Calculated properties

compound  space group  theory  remark  ΔE$_{mix}$ vs. C2/m Ga$_2$O$_3$ and C2/m Al$_2$O$_3$ [meV/atom]
ordered Al$_{0.5}$Ga$_{1.5}$O$_3$  Cm, monoclinic  PBE+D3(BJ)  doubtful: it includes the strain energy of another functional's geometry  1.196